DFT results

Cs2P2SO5 (Imm2) by HSE (remark: doubtful: the cell and its end members may not have kept one structure) → mixing energy relative to CsPS3 and CsPO3 in the Immm structure 41.17 meV atom⁻¹